Formula  Space group  Case  Theory  net spin moment [μB per atom]
ErReAg4  F-43m  -  DFT (r2SCAN)  0.9
PdNi  R-3m  +2% isotropic strain within the (0001) plane  WC  0.5